K2SbTe4Tm (P2/m) by r2SCAN+rVV10 shifted to the HSE06 gap => refractive index at 589 nm nearly normal to the ab plane 3.16, RI at 589 nm (vibration direction 3° from a) 4.28, b-axis refractive index at 589 nm 4.35
As2FeO8Sc (I-4m2) by r2SCAN+U shifted to the HSE06 gap => no(589 nm) 2.00, refractive index for 589 nm light polarised parallel to the c-axis 2.14
Ba3Bi2S7 (C2/m) by r2SCAN+rVV10 shifted to the HSE06 gap => b-axis refractive index at 589 nm 2.67, index of refraction at 589 nm approximately perpendicular to the bc-plane 2.68, principal index of refraction at λ = 589 nm with vibration direction 9° from c 2.70
CrN4Sr3 (Pnma) by r2SCAN shifted to the HSE06 gap => n (E ∥ a, λ = 589 nm) 2.64, b-axis refractive index at 589 nm 2.69, refractive index for 589 nm light polarised parallel to the c-axis 2.62
C14H13AgBF4N5 (P-1) by r2SCAN+rVV10 shifted to the HSE06 gap => RI at 589 nm (vibration direction 27° from a) 1.54, refractive index at 589 nm in a direction 10° from the b axis 1.81, principal index of refraction at λ = 589 nm with vibration direction 28° from c 2.22
Ag6ClF3Mo2O7 (P3m1) by r2SCAN shifted to the HSE06 gap => no(589 nm) 2.25, refractive index for 589 nm light polarised parallel to the c-axis 2.18
Ba3CoMn2O9 (C2/m) by r2SCAN+U shifted to the HSE06 gap => RI at 589 nm (vibration direction 5° from a) 2.36, b-axis refractive index at 589 nm 2.38, refractive index at 589 nm nearly normal to the ab plane 2.58
CaPbMgO4 (Imma) by r2SCAN shifted to the HSE06 gap => n (E ∥ a, λ = 589 nm) 1.95, b-axis refractive index at 589 nm 2.04, refractive index for 589 nm light polarised parallel to the c-axis 2.09